Task: estimate the SCAN+rVV10 result for orthorhombic Bi4S4Br2ICl in Fmm2 (remark: doubtful: the cell and its end members may not have kept one structure).
Answer: ΔE_mix vs. Pmm2 Bi2S2BrI and Pmm2 Bi2S2BrCl 5.779 meV/atom